Calculated properties

formula & case & theory & remark & result \\
\hline
OH-terminated m-HfO$_{2}$($\bar{1}$11) (terminal OH: 2.3 nm⁻², bridging OH: 2.3 nm⁻²) & Br atom (bonded to Si, and to 2 Hf of the surface) of intact adsorbed SiBr4, surface coverage 0.76 nm⁻² & PBEsol ΔSCF on r2SCAN+rVV10 geometries & its lab check passed, but had no case like this; partly dissociated, with a bond stretched by over 18%; at best metastable, as a reacted form is lower & E$_{B}$(Br 3d5/2) (adsorbate-free surface E$_{vac}$ = 0, calibrated to one experimental line) 73.76 eV \\
bare Ir(111) & Br atom (bonded to Si) of intact adsorbed SiBr4, coverage 0.98 per nm² & r2SCAN ΔSCF on r2SCAN+rVV10 geometries & its lab check passed, but had no case like this; at best metastable, as a reacted form is lower; a charge-transfer final state, so the main line may lie higher & Br 3d5/2 binding energy (referenced to the Fermi level, calibrated to one measured line) 68.73 eV \\